First-principles data

Compound; Space group; Case; Theory; Energy of cleavage [J/m²]
Ga2Se5 (gallium selenide); C2/m, no. 12; sheet, thickness of 2 layers; r2SCAN+D3(BJ); 0.30